First-principles data

Compound & Symmetry & System & Theory & Result \\
\hline
ordered CuS₀.₅Se₀.₅ & P3m1 & - & LDA & density of states within about 0.4 eV of the Fermi energy 0.318 states/eV per atom \\
ordered Ta₀.₅Nb₀.₅N & P-6 & - & PBEsol & density of states within about 0.4 eV of the Fermi energy 0.119 states/eV per atom \\
NbWMo₂S₈ & Pmm2 & uniaxially strained by +1.6% along [100] & GFN1-xTB (tight binding) & density of states within about 0.4 eV of the Fermi energy 0.383 states/eV per atom; strain-induced change in total energy 2.063 meV per atom; σ (uniaxial, tension positive) 2.155 GPa \\
Ga₂InB₃Sb₆ & P3m1 & - & r²SCAN+rVV10 & density of states within about 0.4 eV of the Fermi energy 0.401 states/eV per atom \\
Nb₅V₂C₃N₄ & Imm2 & - & PBE & density of states within about 0.4 eV of the Fermi energy 0.541 states/eV per atom \\
CoAgAl₂ & P4/mmm & spin-polarized, FM & LDA & density of states within about 0.4 eV of the Fermi energy 0.437 states/eV per atom; spin polarization ratio near the Fermi energy -0.27 %; maximum local spin moment 0.361 μB \\
NbRu2IrO8 & Imm2 & at 2.5 GPa & PBE & density of states within about 0.4 eV of the Fermi energy 0.489 states/eV per atom \\
Hf₃Si₄Ge₇ & Cm & - & PBEsol & density of states within about 0.4 eV of the Fermi energy 0.418 states/eV per atom \\